Simulation summary

sodium yttrium oxide in P6_3/mmc, uniaxial strain ∥ [11-20]: -1% by r2SCAN meta-GGA -> lowest optical phonon at the zone centre (negative if imaginary) 35.96 cm⁻¹, mean electronic relative permittivity 3.333, long-wavelength refractive index (mean over directions) 1.826
Sr4SnP in P4/mmm by MS2 -> density of states within about 0.2 eV of the Fermi level 0.437 states/eV per atom
Rb2BiIO6 in Fm-3m by DFT (PBEsol) (remark: doubtful: two programs disagree under PBEsol) -> hole mass (harmonic mean over directions) 1.185 m_e
Ba2SeS2 in C2/m by RPA@r²SCAN -> formation energy -1.9 eV per atom
NiGaSb in R-3m by r2SCAN meta-GGA -> resistivity times mean free path, ρλ (along c) 10.49 10⁻¹⁶ Ω m²
Ta2TiMoP4 in Pmm2 by DFT (PBEsol) (remark: doubtful) -> electron-phonon coupling constant λ 0.101, electrons' mean free path at 300 K 20.11 nm
RbKPdC2 in P3m1 by HSE06 hybrid DFT -> lattice constant a 5.299 Å, lattice constant c 5.278 Å, density 3.299 g/cm³, mean distance to the nearest neighbour 2.146 Å
ordered Zn0.5Hg0.5S in Pmn2_1, +0.75% biaxial strain parallel to (001) by HSE06 hybrid DFT (remark: without LO-TO splitting) -> highest zone-center phonon 324 cm⁻¹
ZrPt2S2Se4 in P3m1, +4.5% shear, axes [11-20] and [1-100] by HSE06+D3(BJ) -> theoretical band gap 0.0 eV
CrCu3Se4 in P-43m by MACE-MPA-0 (machine-learned potential) -> longitudinal speed of sound in a polycrystal 2.941 km/s, transverse speed of sound in a polycrystal 1.706 km/s, elastic Debye temperature 197.6 K
H2InBr5 in P1 by RS-DDH -> theoretical band gap 5.2 eV
NiAs-type SnCu, +1.5% shear, axes [0001] and [11-20] by r2SCAN meta-GGA -> density of states within about 0.2 eV of the Fermi level 0.317 states/eV per atom, mean Fermi velocity 11.82 10⁵ m/s, energy relative to the unstrained cell 0.651 meV/atom, shear stress 0.789 GPa